{"formula": "tetragonal Co6PtMn", "sg": "No. 123", "xc": "PBEsol", "electron spin polarization in an energy window around E_F [%]": -17.20}
{"formula": "In5AlP6", "sg": "P-4m2", "xc": "PBE", "CBM effective mass [m_e]": 0.07}
{"formula": "SiWO4", "sg": "Cmmm", "xc": "PBE", "calculated energy gap [eV]": 0.00}
{"formula": "Cd3ZnSe4", "sg": "P21", "case": "+1.5% uniaxial strain along [001]", "xc": "r2SCAN+D4", "CBM effective mass [m_e]": 0.10}
{"formula": "hexagonal Zr2CTe", "sg": "No. 194", "xc": "SevenNet-0 (machine-learned potential)", "Voigt–Reuss–Hill shear modulus [GPa]": 66.19, "Hill-averaged Young's modulus [GPa]": 168.9, "elastic tensor component C11 [GPa]": 189.7, "elastic tensor component C12 [GPa]": 74.87, "elastic tensor component C13 [GPa]": 87.38, "elastic tensor component C33 [GPa]": 268.8}
{"formula": "cubic Si4GeC3", "sg": "No. 215", "xc": "LDA", "E_f [eV per atom]": 0.19}
{"formula": "orthorhombic Li4SnSiP4", "sg": "No. 38", "xc": "PBE", "remark": "doubtful: it includes the strain energy of another functional's geometry", "E_f [eV per atom]": -0.15}
{"formula": "trigonal SbPbAsO6", "sg": "No. 149", "xc": "mBJ", "CBM effective mass [m_e]": 0.44}
{"formula": "orthorhombic Fe3Co2", "sg": "No. 69", "xc": "PBEsol", "remark": "doubtful", "DOS near E_F (about ±0.2 eV) [states/eV per atom]": 1.187}
{"formula": "trigonal MgCdS2", "sg": "No. 156", "case": "+0.5% uniaxial strain along [1-100]", "xc": "PBE", "mean strain normal to the load axis [%]": -0.172}
{"formula": "rhombohedral Fe2PBr", "sg": "No. 166", "xc": "r2SCAN", "remark": "doubtful", "DOS near E_F (about ±0.2 eV) [states/eV per atom]": 0.380, "electron spin polarization in an energy window around E_F [%]": -13.35}
{"formula": "orthorhombic TaNbW2Se8", "sg": "No. 25", "case": "-3.6% biaxial strain in the (010) plane, other dimensions held", "xc": "PBE+D3(BJ)", "DOS near E_F (about ±0.4 eV) [states/eV per atom]": 0.421, "strain energy [meV per atom]": 39.99, "mean in-plane normal stress in the tension-positive convention [GPa]": -9.089}
{"formula": "rock-salt LiCl", "sg": "Fm-3m", "case": "+2% uniaxial strain along [111], other dimensions held", "xc": "r2SCAN", "average nearest-neighbour interatomic distance [angstrom]": 2.576, "shortest Cl nearest-neighbour distance [angstrom]": 2.576, "d_max from Cl to its first coordination shell [angstrom]": 2.576}
{"formula": "CrOCl", "case": "two-dimensional (2D) nanosheet", "xc": "PBEsol", "directional harmonic mean hole mass ⟨1/m_h*⟩⁻¹ [m_e]": 0.594, "maximum local spin moment [Bohr magnetons]": 2.375}
{"formula": "trigonal TaNbC", "sg": "No. 156", "case": "+4.5% biaxial strain in the (10-10) plane, other dimensions held", "xc": "RPBE", "remark": "doubtful: the k-mesh, or the interpolation on it, may be too coarse", "DOS near E_F (about ±0.2 eV) [states/eV per atom]": 0.271}
{"formula": "trigonal PdAuSn2", "sg": "No. 164", "xc": "BLYP", "DOS near E_F (about ±0.2 eV) [states/eV per atom]": 0.401, "⟨v_F⟩ [10⁵ m/s]": 8.472}